First-principles data

* rhombohedral CoCO3 (#167): RPBE isotropic shear modulus 42.9 GPa, isotropic Young's modulus 112 GPa, isotropic Poisson's ratio 0.309, elastic constant C11 191 GPa, elastic constant C12 92.3 GPa, elastic constant C13 55.3 GPa
* Mn3Al2Si3O12 garnet: revTPSS lattice constant a 11.641 Å; vs observed: a = 11.62 Å (spessartine)
* hexagonal Nd3Ga3Ge2O10S3 (#190): revPBE formation energy -2.0 eV per atom
* Ba3V2O8 (R-3m): MS2 (remark: without LO-TO splitting) highest zone-center phonon 868 cm⁻¹